Simulation summary

| Compound | System | Functional | Remark | Transition-state energy relative to the gas-phase molecule and pristine glass [eV] | Activation energy relative to the molecule's lowest-energy state next to the bond [eV] |
|---|---|---|---|---|---|
| amorphous-phase SiO₂ | reaction Si-O + HBr → Si-Br + H-O of one molecule with one Si-O bond, one bond chosen for product stability, 1.62 Å long, coordination 4 O at the attacked Si and 2 Si at the leaving O, angle at that O 143° | PBE0-D3(BJ) on r²SCAN+rVV10 geometries | barely checked against measurements; a learned potential made the glass; probably about 0.2 eV too low, to judge by coupled cluster on molecules | 1.08 | 1.41 |